{"compound": "Fe3Co", "space_group": "Immm", "system": "(011) surface plane, a half-occupied layer of Fe termination above Fe and Co", "method": "r²SCAN", "outward relaxation of surface Fe atoms relative to the slab center [Å]": -0.12}
{"compound": "rhombohedral yttrium oxide fluoride", "space_group": "R-3m", "system": "Y self-interstitial (Y_i)", "method": "HSE", "zero-phonon line (ZPL) for hole capture at q = +2 [eV]": 4.30, "structural relaxation energy after a defect of charge +2 captures a hole [eV]": 0.92, "mean phonon energy ħω for hole capture at q = +2 [meV]": 61, "lower-bound estimate of the Huang–Rhys parameter S for hole trapping in charge state +2": 15.1, "classical barrier for nonradiative hole capture in charge state +2 [eV]": 3.09, "E_em (radiative h⁺ capture, initial charge +2) [eV]": 3.38}
{"compound": "CsNiI3", "space_group": "P6_3/mmc", "system": "(10-10) surface plane, Cs termination above I", "method": "r2SCAN+U+rVV10", "mean tensile surface stress (τ_11 + τ_22)/2 [N/m]": 0.0}
{"compound": "cubic scandium sesquioxide", "system": "Zr substituting for Sc adjacent to a vacant Sc site (Zr_Sc–Va_Sc)", "method": "r²SCAN", "remark": "the host may rearrange around Zr_Sc–v_Sc(+1)", "transition level (1+/2-) above E_v [eV]": 0.76}
{"compound": "rutile SnO2", "space_group": "P42/mnm", "system": "Al on Sn's site next to F on O's site", "method": "HSE", "pairing energy (energy released on pairing) for Al_Sn× + F_O• -> (Al_Sn-F_O)• [eV]": 0.42, "pairing energy (energy released on pairing) for Al_Sn′ + F_O• -> (Al_Sn-F_O)× [eV]": 0.80}
{"compound": "C28H16Cu2FeN12", "space_group": "P-1", "system": "vacant H site (Va_H), 2i Wyckoff site with reduced coordinates (0.17, 0.49, 0.91)", "method": "r2SCAN+rVV10 with HSE06 band edges", "number of singly occupied orbitals in the +1 charge state": 0.00, "number of singly occupied orbitals in the 0 charge state": 1, "number of singly occupied orbitals in the -1 charge state": 0.00}
{"compound": "open-framework Si (Si24)", "space_group": "Cmcm", "system": "(010) surface, ending in half a plane of Si over Si, from the bulk band edges", "method": "r²SCAN", "valence band maximum below the vacuum level [eV]": 4.62, "measured": "Si (Fd-3m): ionisation energy 5.15 eV (photoelectric threshold)"}
{"compound": "LaZn3As3", "space_group": "Pnma", "system": "As on Zn's site, site 4c at 0.05 0.25 0.77, in the growth that favours it most", "method": "r2SCAN with HSE06 band edges", "remark": "further charges may be stable", "defect formation enthalpy with the Fermi energy at midgap [eV]": 1.51}
{"compound": "Cd2GeSiP4", "space_group": "I-4", "system": "neutral vacant Si site (Va_Si), silicon chemical potential at its upper limit", "method": "r²SCAN", "remark": "ends as P on Si's site beside a vacancy of P", "net magnetic moment change Δμ [μ_B]": 0.0}
{"compound": "ordered AlAs0.5P0.5", "space_group": "P-4m2", "system": "vacant P site (Va_P), at the chemical potential limit most favorable to the defect", "method": "r2SCAN with HSE06 band edges", "remark": "further charges may be stable", "defect formation enthalpy with the Fermi energy at midgap [eV]": 2.69}
{"compound": "HgCd2SeS2", "space_group": "Cmc2_1", "system": "(310) surface plane, HgCd2SeS2 termination above HgCd2SeS2, from the bulk band edges", "method": "HSE", "valence band maximum below the vacuum level [eV]": 6.39}
{"compound": "calcium zinc oxysulfide (CaZnOS)", "space_group": "P6_3mc", "system": "vanadium substituting for Zn", "method": "r2SCAN with HSE06 band edges", "remark": "further charges may be stable", "transition level (0/2-) above E_v [eV]": 3.94, "transition level (0/2-) below E_c [eV]": 0.10}
{"compound": "rhombohedral lanthanum iron oxide", "system": "(10-11) surface plane, a half-occupied layer of LaO termination above O", "method": "r2SCAN+U", "energy of filled surface states above the top of the valence band [eV]": 0.13, "mean tensile surface stress (τ_11 + τ_22)/2 [N/m]": 0.3}
{"compound": "BaGeOF4", "space_group": "Pbcm", "system": "N on O's site", "method": "r2SCAN with HSE06 band edges", "zero-phonon transition energy for electron capture by the q = 0 defect [eV]": 3.16, "structural relaxation energy after a defect of charge 0 captures an electron [eV]": 1.46, "mean phonon energy E_ph for capture of an electron by the 0 charge state [meV]": 55, "S (Huang–Rhys, lower bound) for e⁻ capture at q = 0": 26.7, "configuration-coordinate crossing-point barrier for electron capture by the 0 charge state [eV]": 0.50, "emission peak energy for radiative electron capture in charge state 0 [eV]": 1.70}
{"compound": "wurtz-kesterite CZSiS", "system": "antisite Cu on the Zn sublattice (Cu_Zn)", "method": "DD-RSH-CAM", "acceptor level (0/1-) above E_v [eV]": 1.29, "acceptor level (0/1-) below E_c [eV]": 2.44}
{"compound": "GeS0.625Se0.375", "space_group": "Pnma", "system": "randomly mixed alloy", "method": "r2SCAN+rVV10", "formation energy from the elements [eV/atom]": -0.25}
{"compound": "AlN0.933As0.067", "space_group": "P6_3mc", "system": "randomly mixed alloy", "method": "HSE", "theoretical band gap with SOC [eV]": 3.04}
{"compound": "ordered Sr0.0625Ca0.9375", "space_group": "P4/mmm", "system": "(114) surface plane, SrCa15 termination above SrCa15", "method": "r²SCAN", "mean tensile surface stress (τ_11 + τ_22)/2 [N/m]": -0.1}
{"compound": "ZrCoGa", "space_group": "P-62m", "system": "(11-20) surface plane, Ga termination above 2 Zr", "method": "r²SCAN", "vacuum work function [eV]": 3.87}
{"compound": "N-wollastonite (YSiO2N)", "space_group": "C2/c", "system": "Zr substituting for Y (Zr_Y), at (0, 0.01, 0.25), Wyckoff 4e, for the growth condition that minimizes the defect's E_f", "method": "r2SCAN with HSE06 band edges", "remark": "By its imaginary polar vibration the perfect crystal would distort at 0 K, and these numbers are for the undistorted form", "defect formation energy at the valence band maximum (q = +1) [eV]": -2.53, "defect formation energy at the valence band maximum (q = 0) [eV]": 2.20, "defect formation energy at the valence band maximum (q = -2) [eV]": 12.25, "defect formation energy at the valence band maximum (q = -3) [eV]": 17.10}
{"compound": "Pt5Al3", "space_group": "Pbam", "system": "neutral vacant Pt site (Va_Pt), lattice site 2a (0 0 0), μ_Pt at the Pt-rich limit", "method": "r²SCAN", "formation energy without structural relaxation [eV]": 1.62, "net magnetic moment change Δμ [μ_B]": 0.0}
{"compound": "AgCuHgSiS4", "space_group": "I-4", "system": "(001) surface plane, Cu (out of AgCu) termination above 2 S, from the bulk band edges", "method": "r²SCAN", "electron affinity χ [eV]": 4.58}
{"compound": "elpasolite Cs2NaBiF6", "space_group": "Fm-3m", "system": "(111) surface plane, a half-occupied layer of Na termination above CsF3, from the bulk band edges", "method": "HSE", "electron affinity χ [eV]": -0.45}
{"compound": "B19 WIr", "space_group": "Pmma", "system": "neutral vacant Ir site (Va_Ir), iridium chemical potential at its upper limit", "method": "r²SCAN", "formation energy without structural relaxation [eV]": 4.03, "net magnetic moment change Δμ [μ_B]": 0.0}